Q: What does r2SCAN give for the neutral Pt vacancy (11-fold site) in Pt$_{5}$AgSi (No. 123) (periodic cell with 28 atoms)?
A: The density of states within about 0.4 eV of the Fermi level is 0.672 states/eV per atom.

Task: estimate the r2SCAN+rVV10 result for a neutral As-on-Fe antisite in Sr3Cu2Fe2As4 (P-3m1) (33-atom cell).
Answer: density of states within about 0.4 eV of the Fermi level 0.305 states/eV per atom, spin polarisation near the Fermi level -21.10 %, net spin moment of the cell 16.25 μB and largest spin moment on one atom 3.191 μB

Q: What does r2SCAN+SOC give for Pb on the Mo site (14-fold site) in Mo$_{4}$Cr$_{3}$ (No. 65) (sublattice concentration 1/16)?
A: The density of states within about 0.4 eV of the Fermi level is 0.865 states/eV per atom.

Q: What does r2SCAN give for Li substituting for Cu (next to 6 Co, 2 Cu and 4 Pt) in Co3Pt2Cu3 (Pmmm) (1 in 12)?
A: The density of states within about 0.4 eV of the Fermi level is 0.497 states/eV per atom, the spin polarisation near the Fermi level is -52.84 %, the net spin moment of the cell is 26.87 μB and the largest spin moment on one atom is 2.134 μB.

Q: What does PBEsol give for ZrFeCo$_{4}$ (No. 216) (remark: doubtful: the average over energy may be far from the value at the Fermi level itself, and can even change the other way)?
A: The density of states within about 0.4 eV of the Fermi level is 1.212 states/eV per atom and the spin polarisation near the Fermi level is -61.64 %.

Task: estimate the r2SCAN+rVV10 result for Al on the Sn site (site 1 of 3) in Fe$_{5}$Sn$_{7}$ (No. 107) (sublattice concentration 1/21).
Answer: density of states within about 0.4 eV of the Fermi level 0.515 states/eV per atom, spin polarisation near the Fermi level -16.71 %, net spin moment of the cell 34.2 μB and largest spin moment on one atom 2.595 μB

Q: What does N12 give for Au on the Ag site in Ca$_{3}$Pd$_{2}$Ag (No. 123) (sublattice concentration 1/4)?
A: The density of states within about 0.4 eV of the Fermi level is 0.420 states/eV per atom.

Task: estimate the HISS result for La$_{2}$Au$_{4}$InGa$_{3}$ (No. 115).
Answer: density of states within about 0.4 eV of the Fermi level 0.393 states/eV per atom

Task: estimate the PBEsol result for a neutral Ti-on-Ni antisite defect in TiNiAl$_{2}$ (No. 123) (periodic cell with 32 atoms).
Answer: density of states within about 0.4 eV of the Fermi level 0.644 states/eV per atom

Task: estimate the vdW-DF-cx result for Pt on the Ir site in La$_{3}$IrO$_{7}$ (No. 63) (sublattice concentration 1/4).
Answer: density of states within about 0.4 eV of the Fermi level 0.347 states/eV per atom, spin polarisation near the Fermi level -25.73 %, net spin moment of the cell 6.455 μB and largest spin moment on one atom 1.071 μB

Task: estimate the r2SCAN+D3(BJ) result for Au on the Cu site (next to 6 Ag, 2 Cu and 4 Sn) in Ag$_{2}$CuSn (No. 6) (25% Au doping) (remark: doubtful).
Answer: density of states within about 0.4 eV of the Fermi level 0.245 states/eV per atom

Q: What does HSE06 give for the neutral Sr vacancy in SrCuSi$_{3}$ (No. 107) (periodic cell with 25 atoms)?
A: The density of states within about 0.4 eV of the Fermi level is 0.241 states/eV per atom.

Task: estimate the PBEsol result for Rb$_{2}$NaVF$_{6}$ (No. 225).
Answer: density of states within about 0.4 eV of the Fermi level 0.419 states/eV per atom, spin polarisation near the Fermi level 100 % and largest spin moment on one atom 1.609 μB

Task: estimate the rVV10 result for Hf$_{4}$PtSe$_{6}$Te$_{4}$ (No. 156).
Answer: density of states within about 0.4 eV of the Fermi level 0.236 states/eV per atom

Q: What does BEEF-vdW give for Pd on the Pt site (12-fold site) in SrPt$_{3}$P (No. 12) (sublattice concentration 1/18)?
A: The density of states within about 0.4 eV of the Fermi level is 0.384 states/eV per atom.

Q: What does r2SCAN give for Cd on the Ag site (next to 6 Ag, 3 Co and 3 Ni) in Co$_{5}$Ni$_{3}$Ag$_{2}$ (No. 156) (25% Cd doping)?
A: The density of states within about 0.4 eV of the Fermi level is 0.763 states/eV per atom, the spin polarisation near the Fermi level is -64.09 %, the net spin moment of the cell is 21.62 μB and the largest spin moment on one atom is 1.912 μB.

Task: estimate the r2SCAN result for La$_{2}$Pd$_{7}$PtAl$_{6}$ (No. 6).
Answer: density of states within about 0.4 eV of the Fermi level 0.437 states/eV per atom and energy of mixing from LaPt4Al3 and LaPd4Al3 in the R-3m structure 9.875 meV/atom

Q: What does r2SCAN+D3(BJ)-ATM+SOC give for Pd9Al2Bi (P4/mmm)?
A: The density of states within about 0.4 eV of the Fermi level is 0.548 states/eV per atom.

Q: What does SCAN+rVV10 give for the neutral Ti vacancy in HfTiGe (No. 157) (periodic cell with 27 atoms)?
A: The density of states within about 0.4 eV of the Fermi level is 0.744 states/eV per atom.

Q: What does PBEsol give for a neutral Cr vacancy (next to 2 Co and 6 Cr) in Cr8Co (I4/mmm) (27-atom cell)?
A: The density of states within about 0.4 eV of the Fermi level is 1.068 states/eV per atom, the spin polarisation near the Fermi level is 6.87 %, the net spin moment of the cell is 3.921 μB and the largest spin moment on one atom is 1.205 μB.

Q: What does LDA give for Si on the P site in InGaPSb (No. 156) (11.1% Si doping)?
A: The density of states within about 0.4 eV of the Fermi level is 0.149 states/eV per atom.

Task: estimate the LDA result for the neutral Ta vacancy in Ta$_{3}$Ni (No. 223) (periodic cell with 32 atoms).
Answer: density of states within about 0.4 eV of the Fermi level 0.905 states/eV per atom

Q: What does HSE06 give for PdRh2Se4 (I41/amd)?
A: The density of states within about 0.4 eV of the Fermi level is 0.387 states/eV per atom.

Q: What does HSE06 give for Na substituting for Nb in NbIr (P4/mmm) (1 in 16)?
A: The density of states within about 0.4 eV of the Fermi level is 0.665 states/eV per atom.